{"compound": "Mn1 Pb1 Sc4", "space_group": "F4̄3m, #216", "method": "PBE", "maximum atom-resolved spin moment [μB]": 2.330}
{"compound": "HfZrTaN3", "space_group": "P-3m1", "method": "PBEsol", "D(E) averaged from about 0.4 eV below to about 0.4 eV above EF [states/eV per atom]": 0.362}
{"compound": "1T-NbSe₂", "system": "under biaxial strain of -1.5% in the (0001) plane", "method": "PBE+D3(BJ)", "remark": "without LO-TO splitting", "maximum zone-center phonon frequency (no LO-TO splitting) [cm-1]": 317}
{"compound": "Al3 As4 B1", "space_group": "P4̄3m, #215", "method": "LDA", "B0 [GPa]": 87}
{"compound": "Nb1 S4 Sc1", "space_group": "P2/m, #10", "system": "under biaxial strain of +1.5% in the (100) plane", "method": "rev-vdW-DF2", "cell volume per atom [Å³/atom]": 21.0}
{"compound": "B2 Mn1 O6 V1", "space_group": "R3̄, #148", "system": "+3.38% shear, axes [112̄0] and [11̄00]", "method": "vdW-DF-C09", "net spin moment [μB/atom]": 0.60}
{"compound": "R8 Ge", "method": "revPBE", "D(E) averaged from about 0.2 eV below to about 0.2 eV above EF [states/eV per atom]": 0.147}
{"compound": "Sr2PbTiO6", "space_group": "P4/mmm", "method": "PBEsol", "remark": "doubtful", "theoretical smallest direct gap [eV]": 1.671}